Computed values

CsRb5Cl2Br4 [C2/m, No. 12] was studied in MACE-MPA-0 (machine-learned potential), where its vt (polycrystal) equals 1.428 km/s and its θD from elastic constants equals 136.2 K.

Within PET-OMat-S (machine-learned potential), NbAu2Zn3 [P4/mmm, No. 123] is found to have a lowest q = 0 optical phonon frequency ν_opt (minus sign if imaginary) of 45.92 cm-1.

As measured, Bi2Te3 (hexagonal, R-3m) has a formation enthalpy of -78.7 kJ/mol, or -0.163 eV/atom (298 K). Within DFT-LDA, Bi2Te3 [I41md] (remark: doubtful: it includes the strain energy of another functional's geometry) is found to have an enthalpy of formation of 0.07 eV/atom.

Within GGA-PBEsol, scheelite-type scandium vanadate [I4_1/a, No. 88] (-1% biaxial strain in the (110) plane) is found to have a strain energy Es of 0.792 meV per atom and a half-trace of the in-plane stress tensor (compression negative) of -1.211 GPa.

Within rMS-RPBEl, Nb2CoNi3Si4 [C222] is found to have an enthalpy of formation of -0.56 eV/atom.

Within r²SCAN, TaCu3 [P4/mmm, No. 123] is found to have a basal-plane ρλ of 6.570 10⁻¹⁶ Ω m² and a product of resistivity and electron mean free path along the c direction of 11.94 10⁻¹⁶ Ω m².

Within GGA-PBEsol, PtPd2NiGe2 [P-4m2, No. 115] is found to have an enthalpy of formation of -0.50 eV/atom.

MgCdZnTe2Se [C2, No. 5] was studied in GGA-PBEsol (remark: doubtful), where its ε∞ (isotropic average) equals 7.391 and its static refractive index n(0) averaged over directions equals 2.719.

Within SCAN+rVV10, CdSbI [P2_1/m, No. 11] (remark: doubtful: the gap is so narrow that the bands may be inverted) is found to have an orientationally averaged effective hole mass (harmonic average) of 0.186 m_0.

ZrTi2AlIn2 [I4/mmm, No. 139] was studied in r²SCAN, where its density of states within about 0.4 eV of the Fermi energy equals 0.728 states/eV per atom.

Within MACE-MPA-0 (machine-learned potential), V4Rh [C2/m, No. 12] is found to have an enthalpy of formation of -0.21 eV/atom.

Within r2SCAN+SOC, Cs3K2AgSb2 [R-3m, No. 166] is found to have an enthalpy of formation of -0.56 eV/atom.

Within r²SCAN, W3GeSi2 [P4/mmm, No. 123] is found to have an average volume per atom of 14.4 Å³ per atom.

Within GGA-PBEsol, K2AgTlI4 [P2/m, No. 10] is found to have a lowest q = 0 optical phonon frequency ν_opt (minus sign if imaginary) of -31.10 cm-1, an ε∞ (isotropic average) of 4.359 and a static refractive index n(0) averaged over directions of 2.088.

Sr4SnTe5 [R-3m, No. 166] was studied in DD-RSH-CAM, where its computed minimum direct band gap equals 2.203 eV.

I2Cl [C2, No. 5] was studied in r2SCAN+D3(BJ) (remark: doubtful: it relaxed to a cell whose proportions differ from the given one's by over 8%), where its maximum zone-centre vibrational frequency of the computational cell equals 254.2 cm-1.

Within N12, Zr3AlC [Pm-3m, No. 221] (on the lattice of Ti3AlC) is found to have a density of states within about 0.2 eV of the Fermi energy of 0.308 states/eV per atom.

Within GGA-PBEsol, Ta5Al [Cmmm, No. 65] is found to have a bulk modulus of 192 GPa.

ZrCu2Ga [Fm-3m] was studied in GGA-PBEsol, where its average volume per atom equals 14.5 Å³ per atom.

Within B3LYP, Al2BP3 [I-4m2, No. 119] is found to have a computed minimum direct band gap of 2.550 eV.

Within GGA-PBEsol, SnSi7C8 [P-4m2] (remark: doubtful) is found to have an ε∞ (isotropic average) of 7.404, a mean κ_lat (T = 300 K) of 158.5 W/(m·K), an in-plane (⊥ c) lattice thermal conductivity at 300 K of 204.5 W/(m·K), a lattice thermal conductivity in the c direction at 300 K of 66.49 W/(m·K), a lattice thermal conductivity (κxx + κyy + κzz)/3 at 300 K with one isotope per element of 192.7 W/(m·K) and a static refractive index n(0) averaged over directions of 2.721.

Within r²SCAN, NbV3Pt6Zn2 [I4mm, No. 107] is found to have a density of states within about 0.4 eV of the Fermi energy of 0.595 states/eV per atom, a maximum zone-centre vibrational frequency of the computational cell of 291.9 cm-1 and a mixing energy relative to V2Pt3Zn and Nb2Pt3Zn in the P4/mmm structure of 5.797 meV per atom.

Within OFR2, SrAl2P2 [R-3m, No. 166] (on the lattice of SrIn2P2) is found to have a computed band-gap energy of 0.51 eV.

SnSi6C [P3m1, No. 156] (at 10 GPa) was studied in HSE (remark: without LO-TO splitting), where its highest Γ-point phonon frequency equals 656 cm-1.

Within r²SCAN, LiCu2BiS4 [I-42m] is found to have a unit cell dimension a of 5.504 Å, a c of 11.04 Å, a ρ of 4.680 g/cc and an average distance from each atom to its closest neighbor of 2.337 Å.

Within DFT-LDA, Rb3AgI2 [Immm] is found to have an orientationally averaged effective hole mass (harmonic average) of 1.621 m_0, a shear modulus (VRH average) of 5.49 GPa, an aggregate Young's modulus Y (VRH) of 14.42 GPa, an isotropic Poisson ratio (VRH) of 0.314 and an isotropic aggregate VP of 2.281 km/s.

Within HSE, In3GaP3As [Pm, No. 6] (-1.5% biaxial strain in the (001) plane) is found to have a computed minimum direct band gap of 1.234 eV, a strain energy Es of 5.000 meV per atom and a half-trace of the in-plane stress tensor (compression negative) of -2.164 GPa.

Within optB86b-vdW, CdLuAlSe3Te [P1, No. 1] (remark: doubtful: it includes the strain energy of another functional's geometry) is found to have an enthalpy of formation of -0.88 eV/atom.

Within GGA-PBEsol, Cd3HgMn2Te6 [P3m1, No. 156] (on the lattice of Cd3HgZn2Te6) (remark: without LO-TO splitting) is found to have a highest Γ-point phonon frequency of 204 cm-1.

BaSrSi4 [C222_1, No. 20] was studied in GGA-PBEsol, where its average volume per atom equals 23.7 Å³ per atom.

alpha-krypton difluoride was studied in DFT-LDA, where its computed minimum direct band gap equals 2.890 eV.

Within r²SCAN, InSbTe3 [P21/m] is found to have an enthalpy of formation of -0.25 eV/atom.